crystal; system; functional; energy relative to the unstrained cell [meV/atom]; mean in-plane stress, positive in tension [GPa]
half-Heusler TiPtGe; -1% biaxial strain in the (111) plane; PBEsol; 3.339; -3.123